DFT results

At the HSEsol level, a neutral native lanthanum interstitial in La₃TlC [Pm3̄m] (35-atom host supercell) shows a density of states within about 0.4 eV of the Fermi level of 0.409 states/eV per atom.

At the r²SCANh level, aluminum substituting for iridium in Ca₄IrO₆ [R3̄c] (on 1 of 4 sublattice sites) (remark: doubtful: the cell isn't fully relaxed) shows a calculated widest gap near the Fermi level of 2.976 eV, a calculated gap between filled and empty levels of 0.170 eV, a net spin moment of the cell of 4 μB and a largest spin moment on one atom of 0.864 μB.

At the r²SCAN+D3(BJ) level, bismuth substituting for tellurium in Sn₃Te₂S₂ [P1̄] (on 1 of 10 sublattice sites) shows a density of states within about 0.4 eV of the Fermi level of 0.336 states/eV per atom.

According to PBEsol+D3(BJ), the (100) surface of NpAsS [P4/nmm] (film 5.7 angstroms in thickness) has a work function of 3.99 eV.